Calculated properties

compound, space group, theory, result
Li3CaH5, Cmcm, DFT (PBE), volume per atom 9.8 Å^3/atom
Sc2Mo3Ge4, #62, r2SCAN meta-GGA, E_form -0.57 eV per atom